Q: What does a mean-field microkinetic model on rev-vdW-DF2 (worse than guessing on published processes) give for plasma-free ALD of iridium on (111)-oriented iridium from successive doses of [(η⁵-C5H4Et)Ir(CO)2], O2 and NH3 (doses: 10 Pa for 2 s then 100 Pa for 10 s then 100 Pa for 10 s, with 5 s purges) (remark: this model missed its lab check; the precursor already loosens a ligand as it lands; the model has no sink for the precursor's carbon, so any that stays limits growth; self-limited growth; the outcome rests on a by-product's vapour pressure, which is very unsure)?
A: The net Ir atom uptake per ALD cycle at 400 °C is 20 atoms/nm².